Formula & Space group & Case & Method & Remark & Result \\
\hline
SrPdAuSi₂ & I-4m2 & +2.4% uniaxial deformation along [110], cell otherwise fixed & GGA-PBEsol & without LO-TO splitting & highest phonon wavenumber at q = 0 (without LO–TO splitting) 335 cm^-1 \\
Rb2TeBr4 & I4/mmm & on the lattice of Rb2SeBr4 & GGA-PBEsol & - & frequency of the lowest Γ-point optical mode (negative values denote imaginary frequencies) 22.12 cm^-1 \\
Ba₂GaO₃Br & P4/nmm & - & MACE-MPA-0+D3(BJ) (machine-learned potential) & - & Voigt–Reuss–Hill shear modulus 27.96 GPa; E_Hill 69.18 GPa; stiffness matrix element C11 102.0 GPa; stiffness matrix element C12 61.28 GPa; stiffness matrix element C13 26.81 GPa; stiffness matrix element C33 37.11 GPa \\
TaNi₂ & Cmmm & - & PET-OMat-S (machine-learned potential) & without LO-TO splitting & highest phonon wavenumber at q = 0 (without LO–TO splitting) 227 cm^-1 \\